Computed values

| crystal | space group | theory | remark | energy of formation [eV/atom] |
|---|---|---|---|---|
| AgGa2Ni2 | P-3m1, #164 | DFT-PBEsol | - | -0.2 |
| Ga2In5N7 | R3m, #160 | DFT (LDA) | doubtful: it includes the strain energy of another functional's geometry | -0.4 |
| O2SrZn | P3121, #152 | vdW-DF-cx | - | -2.4 |
| Ag2LuGaSe2Te2 | C2 | DFT (LDA) | doubtful: it includes the strain energy of another functional's geometry | -0.5 |
| MgPt2Sn | I4/mmm | MACE-MPA-0 (machine-learned potential) | doubtful: it relaxed to a cell whose proportions differ from the given one's by over 8% | -0.6 |
| quaternary Heusler CoMnNiSn | - | DFT-PBEsol | - | -0.1 |
| SSe3SnW | P3m1, #156 | DFT-PBEsol | doubtful: it includes the strain energy of another functional's geometry | -0.3 |
| Ge6S3Se2Te | C2/m | TM | doubtful: it includes the strain energy of another functional's geometry | -0.2 |
| CrSe6Ti5 | P-31m, #162 | DFT-r2SCAN | doubtful: it relaxed to a cell whose proportions differ from the given one's by over 8% | -1.1 |
| CsMg4P3 | P4/mmm, #123 | DFT-PBEsol | - | -0.7 |
| CdOSZn | P4/nmm, #129 | DFT-HSE06 | - | -0.9 |
| HfN4Ti2V | P3m1, #156 | DFT-r2SCAN | - | -1.6 |
| Hf3PtRh2 | P4/mmm, #123 | DFT-PBEsol | - | -0.9 |
| BaGaPtSn2 | Imm2, #44 | DFT-HSE06 | - | -0.7 |
| Fe2Pd | Cmmm | vdW-DF2 | - | 0.1 |
| In3As2Sb | P63mc | DFT-r2SCAN | - | -0.3 |